First-principles data

HSE06 gives BaGeO3 (R-3) (+1% biaxial strain in (11-20), no Poisson relaxation) a calculated min. direct gap of 5.237 eV.
PBEsol predicts that CrNi5 (Cmmm) has a mean atomic volume of 10.5 Å^3/atom.
LDA predicts that SbCl2Br (P1) has a formation energy from the elements of -0.95 eV/atom.
r2SCAN gives Rb2KAu3Bi2 (R-3m) (at 2 GPa) a lowest zone-center optical phonon frequency (negative if imaginary) of 27.06 cm-1.
PBEsol gives alpha-cristobalite-like CO2 (P41212) a Hill shear modulus of 137.8 GPa, an isotropic Young's modulus in the Voigt–Reuss–Hill (VRH) scheme of 306.5 GPa, an elastic constant C11 of 344.3 GPa, an elastic constant C12 of 24.35 GPa, an elastic constant C13 of 61.96 GPa and an elastic constant C33 of 215.4 GPa. Experimentally, CO2 (solid, Pa-3) has a Young's modulus of 13.12 GPa (80 K).
SevenNet-l3i5+D3(BJ) (machine-learned potential) predicts that Lu2Se3 (P-3m1) has a mean atomic volume of 26.3 Å^3/atom.
PBEsol predicts that AgInTe2O8 (C2/m) (remark: doubtful) has a harmonic mean of the directional hole effective masses of 3.524 m_e.
r2SCAN predicts that BaLa2O4 (Fd-3m) has a me* of 0.52 m_e.